Simulation summary

formula, space group, functional, net spin moment [μB/atom]
Ga5Ge2, "C2/m, No. 12", DFT-r2SCAN, 0.00
In4C, "Pmma, No. 51", DFT-r2SCAN, 0.00